Calculated properties

We ran r2SCAN meta-GGA on a-Co₀.₈₇P₀.₁₃ (remark: a learned potential made the glass) and found that its harmonic specific heat at 100 K is 0.237 J g⁻¹ K⁻¹, its harmonic specific heat at 150 K is 0.324 J g⁻¹ K⁻¹, its harmonic specific heat at 200 K is 0.369 J g⁻¹ K⁻¹, its harmonic specific heat at 250 K is 0.395 J g⁻¹ K⁻¹, its harmonic specific heat at 300 K is 0.411 J g⁻¹ K⁻¹ and its harmonic specific heat at 400 K is 0.428 J g⁻¹ K⁻¹.
When a-Co₀.₇₄P₀.₁₈Nb₀.₀₈ is calculated with r2SCAN meta-GGA (remark: a learned potential made the glass), the harmonic specific heat at 100 K is 0.224 J g⁻¹ K⁻¹, the harmonic specific heat at 150 K is 0.309 J g⁻¹ K⁻¹, the harmonic specific heat at 200 K is 0.356 J g⁻¹ K⁻¹, the harmonic specific heat at 250 K is 0.382 J g⁻¹ K⁻¹, the harmonic specific heat at 300 K is 0.398 J g⁻¹ K⁻¹ and the harmonic specific heat at 400 K is 0.416 J g⁻¹ K⁻¹.
We ran r²SCAN+rVV10 on melt-quenched amorphous Zr₀.₈₁Ba₀.₁₉O₁.₈₁ (remark: a learned potential made the glass) and found that its harmonic specific heat at 100 K is 0.179 J g⁻¹ K⁻¹, its harmonic specific heat at 150 K is 0.269 J g⁻¹ K⁻¹, its harmonic specific heat at 200 K is 0.338 J g⁻¹ K⁻¹, its harmonic specific heat at 250 K is 0.388 J g⁻¹ K⁻¹, its harmonic specific heat at 300 K is 0.423 J g⁻¹ K⁻¹ and its harmonic specific heat at 400 K is 0.467 J g⁻¹ K⁻¹.
When melt-quenched amorphous Al₀.₅₂Ca₀.₃₅Si₀.₁₃O₁.₃₉ is calculated with r²SCAN+rVV10 (remark: a learned potential made the glass), the harmonic specific heat at 500 K is 0.937 J g⁻¹ K⁻¹ and the harmonic specific heat at 600 K is 0.981 J g⁻¹ K⁻¹.